DFT results

Li2ZrN2 (P-3m1) by HSE -> net magnetic moment μ 0.0 μB per atom
NbNS (Pmmn) by r2SCAN+D4 -> net magnetic moment μ 0.0 μB per atom